Computed values

Formula  System  Theory  Remark  Result
H (interstitial) at the (111) Al3Sc // (0001) Ru coincidence interface  interfacial solute density of one atom per 0.87 nm², 3:13 surface cells in coincidence at 16.1°, ruthenium layer strained by 2.7% and 2.7%  DFT-r2SCAN  this method missed its lab check; an idealized interface, with no sites tried inside the Ru; the conductor would break within itself first  Rice-Wang ΔW_sep per solute, solute retained on the cleaved Al3Sc surface (< 0 embrittling) -0.60 eV; W_sep(segregated) − W_sep(clean) per unit area, solute on the Al3Sc fracture surface -0.11 J m-2
Sn at the Cu(111)‖3C-SiC(111) coincidence interface, SiC being Si-terminated  areal solute density 1/0.72 nm⁻², commensurate 13:9 surface cells, θ = 13.9°, ε(SiC) = -1.4%, -1.4%  DFT-r2SCAN  this method missed its lab check; an idealized interface, with no sites tried inside the SiC; the conductor would break within itself first  Rice-Wang ΔW_sep per solute, solute retained on the cleaved Cu surface (< 0 embrittling) -1.21 eV; solute-induced change in work of separation, with the solute on the Cu side after fracture -0.27 J m-2
Al segregated at the Σ7 (321)[-111] symmetric tilt grain boundary in fcc Rh  areal solute density 1/0.81 nm⁻²  DFT-PBEsol  only its sign in r2SCAN was checked against measurements  Rice-Wang ΔW_sep per solute, most favorable free-surface site on either side of the fracture (< 0 embrittling) -0.41 eV
interstitial boron at the coincidence boundary between B20-type CoSi(001) and the Ti-terminated TiN(111) surface  areal solute density 1/1.15 nm⁻², commensurate 6:15 surface cells, θ = 0°, ε(TiN) = 1.5%, -2.4%  DFT-r2SCAN  this method missed its lab check; an idealized interface, with no sites tried inside the TiN; the host has moments that may be an artifact; the interface was relaxed in a higher electronic state; the conductor would break within itself first  Rice-Wang ΔW_sep per solute, solute retained on the cleaved TiN surface (< 0 embrittling) 0.64 eV; W_sep(segregated) − W_sep(clean) per unit area, solute on the TiN fracture surface 0.09 J m-2
bcc Mo Σ5 (210)[001] symmetrical tilt grain boundary with Ni impurity  areal solute density 1/0.89 nm⁻²  DFT-r2SCAN  only its sign was checked against measurements  Rice-Wang ΔW_sep per solute, most favorable free-surface site on either side of the fracture (< 0 embrittling) -0.27 eV; change in ideal work of separation per area, solute in its most stable free-surface site on either side -0.05 J m-2
RhAl (CsCl prototype), Σ3 (111)[1-10] symmetric tilt grain boundary, Cl on Rh site  A = 0.61 nm² per solute  RPBE  not checked against measurements; a lower, rearranged form isn't counted; the fracture surfaces are metastable  Rice-Wang ΔW_sep per solute, most favorable free-surface site on either side of the fracture (< 0 embrittling) -3.79 eV
S substituting for Sc at the Al3Sc(111)/Ta-terminated WC-type TaN(0001) coincidence interface  areal solute density 1/0.87 nm⁻², commensurate 1:4 surface cells, θ = 0°, ε(TaN) = -1.6%, -1.6%  RPBE  the same calculation in r2SCAN missed its lab check; an idealized interface, with no sites tried inside the TaN; the conductor would break within itself first  Rice-Wang ΔW_sep per solute, solute retained on the cleaved TaN surface (< 0 embrittling) -2.27 eV
Sb-doped Cu Σ5 (310)[001] symmetric tilt grain boundary (fcc)  areal solute density 1/0.81 nm⁻²  DFT-r2SCAN  only its sign was checked against measurements  change in Griffith work of interfacial separation per solute atom (Rice-Wang, negative if embrittling), solute kept at the site where cleavage finds it -0.90 eV; change in work of separation per unit area (solute left in its as-cleaved position) -0.18 J m-2
Ru (hcp) sigma-7 (21-30)[0001] symmetric tilt boundary containing Co  areal solute density 1/0.61 nm⁻²  RPBE  only its sign in r2SCAN was checked against measurements; the host has moments that may be an artifact  change in Griffith work of interfacial separation per solute atom (Rice-Wang, negative if embrittling), solute kept at the site where cleavage finds it 0.05 eV
S substituting for W at the (211) twin boundary in C11b WSi2  one solute atom per 0.85 nm²  RPBE  not checked against measurements  change in Griffith work of interfacial separation per solute atom (Rice-Wang, negative if embrittling), solute kept at the site where cleavage finds it -2.95 eV
Mn substitution for Ni at the (101) TB in MnP-type NiSi  areal solute density 1/1.01 nm⁻²  DFT-r2SCAN  not checked against measurements; the fracture surfaces are metastable  change in Griffith work of interfacial separation per solute atom (Rice-Wang, negative if embrittling), solute kept at the site where cleavage finds it -0.59 eV; change in work of separation per unit area (solute left in its as-cleaved position) -0.09 J m-2; E_seg^FS (substitutional in bulk NiSi → as-cleaved surface site, negative = bound) -0.63 eV
interstitial O at the MoSi2(110)/TaN(0001) coincidence interface (tetragonal MoSi2, N-terminated WC-type TaN)  areal solute density 1/0.71 nm⁻², commensurate 4:9 surface cells, θ = 0.1°, ε(TaN) = 2.8%, 2.5%  DFT-r2SCAN  this method missed its lab check; an idealized interface, with no sites tried inside the TaN; the fracture surfaces are metastable; the host has moments that may be an artifact  Rice-Wang ΔW_sep per solute, solute retained on the cleaved TaN surface (< 0 embrittling) -0.92 eV; W_sep(segregated) − W_sep(clean) per unit area, solute on the TaN fracture surface -0.21 J m-2
F at the Σ5 (310)[001] symmetric tilt grain boundary in bcc W  one solute atom per 0.79 nm²  DFT-r2SCAN  only its sign was checked against measurements  Rice-Wang ΔW_sep per solute, most favorable free-surface site on either side of the fracture (< 0 embrittling) -4.26 eV; change in ideal work of separation per area, solute in its most stable free-surface site on either side -0.86 J m-2
Cu at the coincidence interface of Ru(0001) with TiN(001)  one solute atom per 1.01 nm², matched at 16:11 surface cells, rotated by 4.3°, TiN strained by 3.1% and -0.2%  RPBE  the same calculation in r2SCAN missed its lab check; an idealized interface, with no sites tried inside the TiN  Rice-Wang ΔW_sep per solute, solute retained on the cleaved Ru surface (< 0 embrittling) 0.29 eV
Cl substituting for Sc at the Σ5 (310)[001] symmetric tilt grain boundary in L12 Al3Sc  one solute atom per 1.06 nm²  DFT-PBEsol  not checked against measurements  change in Griffith work of interfacial separation per solute atom (Rice-Wang, negative if embrittling), solute kept at the site where cleavage finds it -2.41 eV
Ti at the coincidence interface between Cu(111) and bcc Ta(110)  interfacial solute density of one atom per 0.78 nm², 14:10 surface cells in coincidence at 10.2°, tantalum layer strained by 3.1% and -2.7%  RPBE  the same calculation in r2SCAN missed its lab check; an idealized interface, with no sites tried inside the Ta; the conductor would break within itself first  Rice-Wang ΔW_sep per solute, solute retained on the cleaved Ta surface (< 0 embrittling) 0.87 eV